Compound  System  Functional  Remark  Result
the reaction Ir(EtCp)(chd)* + O* → Ir(EtCp)* + cyclo[CH(O)CHCH2CH2CHCH]* on Ir(100)  chd: 1,3-cyclohexadiene  harmonic transition-state theory on r2SCAN+rVV10//rev-vdW-DF2  the same calculation in rev-vdW-DF2 missed its lab check on barriers; an adsorbed state has a lower form, perhaps behind a barrier; the path may rise further; only an estimate, as no saddle converged  common logarithm of the rate constant of the forward reaction in s⁻¹ per site, at 200 °C and unit coverages -1.3; common logarithm of the rate constant of the forward reaction in s⁻¹ per site, at 300 °C and unit coverages 1.0; common logarithm of the rate constant of the forward reaction in s⁻¹ per site, at 400 °C and unit coverages 2.7
elementary step HCOOH* → COOH* + H* on I-covered Mo(110) with 5.3 preadsorbed I atoms per nm²  1.12 nm² cell  harmonic transition-state theory on r2SCAN+rVV10//rev-vdW-DF2  the same calculation in rev-vdW-DF2 missed its lab check on clean surfaces' barriers; the barrier may be too high, as the path starts above the reactants' lowest state; the layer rearranges into a higher form than its reference, and a lower one may exist  log10(k_f/s⁻¹) at 200 °C 10.1; log10(k_f/s⁻¹) at 300 °C 10.7; log10(k_f/s⁻¹) at 400 °C 11.1; log₁₀(k_−1/s⁻¹), reverse step, per site with θ = 1 for each reacting adsorbate, T = 300 °C 4.5
elementary step HI_ad → H_ad + I_ad on the Ru(0001) surface in the presence of 2.9 coadsorbed CH2CHCH2 per nm²  1.02 nm² cell  harmonic transition-state theory on RPBE//rev-vdW-DF2  the reactant is unbound in this method, so this means little  log10(k_f/s⁻¹) at 200 °C 13.0; log10(k_f/s⁻¹) at 300 °C 13.0; log10(k_f/s⁻¹) at 400 °C 13.0
the reaction CH3CH2I* → C2H5* + I* on Rh(111) precovered with 5.0 I per nm²  1.01 nm² cell  harmonic transition-state theory on optB88-vdW//rev-vdW-DF2  the same calculation in rev-vdW-DF2 missed its lab check on clean surfaces' barriers  log10(k_f/s⁻¹) at 200 °C 6.4; log10(k_f/s⁻¹) at 300 °C 7.6; log10(k_f/s⁻¹) at 400 °C 8.5; log₁₀(k_−1/s⁻¹), reverse step, per site with θ = 1 for each reacting adsorbate, T = 300 °C 5.2